Simulation summary

Nb₁₈Sb₁₁Te₃₁ [P3m1] by r2SCAN+rVV10 → shear modulus 40 GPa, tensile modulus 103 GPa
Zr2OsAl3 [P63/mmc] by DFT-r2SCAN → shear modulus 99 GPa, tensile modulus 246 GPa